DFT results

According to r²SCAN, Co2PtNi2Al5 (space group P4mm) has a mean density of states in a window of roughly ±0.4 eV centred on EF of 0.451 states/eV per atom.